Computed values

Li3TaO4 [C2/m], biaxial ε∥ = -1%, (001) plane | DFT-r2SCAN | total (electronic + ionic) dielectric constant 29.2